Simulation summary

solid Co(C19H29Si) (C19H29Si has SMILES CC1=C(C)C(C[Si]([c-]2cccc2)(C(C)C)C(C)C)=C1C), P21/c phase, molecular solid, 4 formula units in each primitive cell by rev-vdW-DF2 → mass per unit volume 1.290 g/cm^3, lattice constant along the unique axis 17.312 Å
Ru in P63/mmc, randomly placed Ge atoms on Ru sites, 12.0 per 100 lattice sites by GGA-PBEsol → D_calc 12.1 g/cm^3, volume change relative to the perfect crystal with the same number of lattice sites (uncertainty at least 0.5 percentage points) 1.2 %
TiSi₂ (titanium disilicide) in Cmcm, no. 63, oxygen atoms inserted at random interstitial positions, 6.1 per 100 lattice sites, begun on the site that a later DFT search found by GGA-PBEsol → D_calc 4.07 g/cm^3, volume change relative to the perfect crystal with the same number of lattice sites (uncertainty at least 0.5 percentage points) 4.4 %
Cu (copper) in Fm3̄m, no. 225, random distribution of I on the Cu sublattice, c = 2.9/100 per lattice site by GGA-PBEsol → D_calc 9.22 g/cm^3, volume change relative to the perfect crystal with the same number of lattice sites (uncertainty at least 0.5 percentage points) 4.6 %
Al (aluminum) in Fm3̄m, no. 225, random distribution of Zr on the Al sublattice, c = 5.8/100 per lattice site by GGA-PBEsol → D_calc 3.07 g/cm^3, volume change relative to the perfect crystal with the same number of lattice sites (uncertainty at least 0.5 percentage points) 2.3 %
monoclinic (P21/c) HfO₂ with Se on 1.56% of the anion sites, Hf₃₂O₆₃Se cell at its equilibrium lattice parameters by r²SCAN+rVV10 → density (ρ) 10.245 g/cm^3, effective polar optical phonon frequency 336 cm-1
Hf₀.₂₅Zr₀.₇₅O₂:Ba (Pca2₁, 3.12% cation-site substitution, 1.56% of O sites vacant for charge balance), relaxed lattice parameters and positions (zero stress), one Zr₂₄Hf₇BaO₆₃ SQS, no configurational averaging by r²SCAN+rVV10 → density (ρ) 6.990 g/cm^3, effective polar optical phonon frequency 301 cm-1
ZrN (zirconium mononitride) in Fm3̄m, no. 225, random distribution of Cu on the Zr sublattice, defect-to-lattice-site ratio 12.0:100, corresponding to 24% of the zirconium positions by GGA-PBEsol (remark: the lattice partly rebuilt itself on relaxing; not fully relaxed) → D_calc 6.85 g/cm^3, volume change relative to the perfect crystal with the same number of lattice sites (uncertainty at least 0.5 percentage points) 1.1 %
solid C7H20BNSi (SMILES [BH3-][N+]1([Si](C)(C)C)CCCC1), P21/c phase, molecular solid, 4 formula units in each primitive cell by rev-vdW-DF2 → mass per unit volume 1.074 g/cm^3, lattice constant along the unique axis 10.194 Å, lowest optical phonon frequency at Γ 27 cm-1
NiSi (nickel monosilicide) in Pnma, no. 62, random distribution of In on the Si sublattice, defect-to-lattice-site ratio 3.1:100, corresponding to 6% of the silicon positions by GGA-PBEsol → D_calc 6.33 g/cm^3, volume change relative to the perfect crystal with the same number of lattice sites (uncertainty at least 0.5 percentage points) 2.2 %
monoclinic (P21/c) Hf0.25Zr0.75O2 with Sc on 12.5% of the cation sites and compensating vacancies on 3.12% of the O sites, stress-free, one quasi-random Zr21Hf7Sc4O62 cell by r²SCAN+rVV10 → density (ρ) 6.467 g/cm^3, effective polar optical phonon frequency 350 cm-1
PtAl₂ (platinum dialuminide) in Fm3̄m, no. 225, randomly located aluminum vacancy defects (V_Al), defect-to-lattice-site ratio 5.8:100, corresponding to 9% of the aluminum positions by GGA-PBEsol (remark: the lattice partly rebuilt itself on relaxing; a cell changed shape, which a film might not allow) → D_calc 8.40 g/cm^3, volume change relative to the perfect crystal with the same number of lattice sites (uncertainty at least 0.5 percentage points) -5.7 %
solid Ca(C5Me5)2(C4H10O) (C4H10O has SMILES CCOCC), molecular crystal, space group P212121, 4 formula units per primitive cell, hypothetical packing copied from the Sr analogue, an ordered model of a disordered crystal by rev-vdW-DF2 → mass per unit volume 1.128 g/cm^3, lattice constant along the shortest cell axis 8.418 Å, second-shortest cell length 14.961 Å, longest lattice parameter 17.990 Å
Ta₂N (ditantalum nitride) in P3̄m1, no. 164, random distribution of Ru on the Ta sublattice, defect-to-lattice-site ratio 3.0:100, corresponding to 5% of the tantalum positions by GGA-PBEsol → D_calc 15.5 g/cm^3, volume change relative to the perfect crystal with the same number of lattice sites (uncertainty at least 0.5 percentage points) -0.4 %
solid In2(C4H7O3)2(Me)4 (C4H7O3 has SMILES COC(=O)C(C)[O-]), molecular crystal, space group P21 by rev-vdW-DF2 → mass per unit volume 1.834 g/cm^3, lattice constant along the unique axis 8.440 Å, lowest optical phonon frequency at Γ 27 cm-1
TaC (tantalum monocarbide) in Fm3̄m, no. 225, random distribution of Mo on the Ta sublattice, defect-to-lattice-site ratio 12.0:100, corresponding to 24% of the tantalum positions by GGA-PBEsol → D_calc 13.2 g/cm^3, volume change relative to the perfect crystal with the same number of lattice sites (uncertainty at least 0.5 percentage points) -1.3 %
amorphous W60B15N25, melt-quenched by GGA-PBEsol (remark: some light atoms bonded to each other; a learned potential made the glass) → mass density (ρ_m) 15.7 g/cm^3